Computed values

## V2W3O14 (P2/c)
r2SCAN+U results
a-axis lattice thermal conductivity κ_lat at 300 K (r2SCAN+U, phonon BTE): 3.91 W m-1 K-1
κ_lat,b (300 K, BTE, r²SCAN+U): 3.90 W m-1 K-1
r²SCAN+U Boltzmann transport lattice thermal conductivity κ_lat along [001] at 300 K: 2.93 W m-1 K-1
lattice thermal conductivity along the most conductive direction at 300 K (BTE, r2SCAN+U): 4.05 W m-1 K-1
r2SCAN+U BTE phonon MFP at 50% thermal conductivity accumulation at 300 K: 12.3 nm
average κ_L at 300 K without isotope scattering (r2SCAN+U, phonon BTE): 3.46 W m-1 K-1